Crystal  Symmetry  System  Theory  Remark  Total magnetic moment per cell [Bohr magnetons]  Largest on-site spin moment [Bohr magnetons]
Ga6P2As3Sb  #25  neutral P-site vacancy, 24-atom supercell  DFT-PBEsol  doubtful  0.214  0.039
α-RbN3  #140  Ra-on-Rb substitution, 1/8 substitution  DD-RSH-CAM  doubtful  0.250  0.027
CuAu-ordered InCuS2  -  Ni-on-In substitution, 1/8 substitution  DFT-r2SCAN  doubtful: the moment doesn't fit the electron count, so bands are partly filled on this k-mesh  2.889  1.354
MnCaGe2O7  #5  Cl-on-O substitution (site 2 of 4), 1/21 substitution  DFT-PBEsol  -  10  3.122